HISS run on regular Si-Si bond with an added O atom near the SiO2/Si(001) interface, in the amorphous SiO2, 0.2 Å away from interface 2 (remark: one site in one model; shallow levels aren't counted) finished: stable defect charge state q from VBM to CBM of Si = 0.00 e